{"formula": "Mo3Co3Al2", "sg": "R32", "case": "Si substituting for Al, 1 in 8", "xc": "GGA-PBEsol", "substitution energy [eV]": -0.05}